First-principles data

[r2SCAN+rVV10] Al4Sb3As [P-43m], Pb_Al center, ordered alloy: Bader charge on Pb for defect charge state q = +1 = 0.35 e, Bader charge on Pb for defect charge state q = 0 = 0.37 e, Bader charge on Pb for defect charge state q = -1 = 0.41 e
[r2SCAN+rVV10] MgZnSe2 [P-4m2], Pb_Mg center, ordered alloy: Bader charge on Pb for defect charge state q = +2 = 1.02 e, Bader charge on Pb for defect charge state q = +1 = 0.94 e, Bader charge on Pb for defect charge state q = 0 = 0.89 e